Calculated properties

1. TiVPd4 (space group C2/m): RPA@r²SCAN mixing enthalpy with respect to Immm VPd2 and Immm TiPd2 -10.28 meV per atom